Computed values

- Cu2SiSeS2 in Imm2: r²SCAN κ_ph,a (300 K, r2SCAN BTE) 6.16 W/(m·K), lattice thermal cond. κ_latt ∥ b (T = 300 K, r2SCAN, Boltzmann eq.) 4.52 W/(m·K), c-axis lattice thermal conductivity at 300 K from the Boltzmann transport equation with r2SCAN 4.06 W/(m·K), phonon mean-free-path at a normalised accumulated thermal conductivity of 0.5 at 300 K (Peierls–Boltzmann equation, r²SCAN) 143.3 nm, isotopically pure average lattice thermal conductivity at 300 K (r2SCAN, BTE) 4.97 W/(m·K), 4ph scattering rate Γ_4ph normalised by the total rate for heat-carrying modes at 300 K (BTE with r2SCAN force constants) 14.7 %